First-principles data

Within PBEsol, a single Ru adatom on the Cu_0.75In_0.25 top layer of Cu(111) (remark: not checked against measurements; functionals disagree on its spin; the added element's arrangement is assumed) is found to have a hopping diffusion barrier in the easiest direction of 0.702 eV and a barrier for exchange with a surface atom of 0.918 eV.
a single molybdenum adatom on molybdenum (110) with zirconium on a quarter of the top-layer lattice sites was studied in RPBE (remark: not checked against measurements; the added element's arrangement is assumed), where its hopping diffusion barrier in the easiest direction equals 1.736 eV.